Computed values

HSE06 run on SiO2 on Si(110), Si dangling bond (backed by three Si, a centre of the Pb family) near the interface, 0.9 Å into the Si from interface 2 (remark: one site in one model; this method missed its lab check) finished: isotropic 29Si hyperfine parameter at the most spin-polarized atom in charge state 0 = -220.5 MHz